Calculated properties

1. MnPd2Cu in No. 123: DFT-r2SCAN log moment slope with log volume 0.16, hydrostatic bulk modulus 156 GPa
2. Th6Mn23-type Zr6Fe23 in No. 225: DFT-r2SCAN log moment slope with log volume 0.82, hydrostatic bulk modulus 147 GPa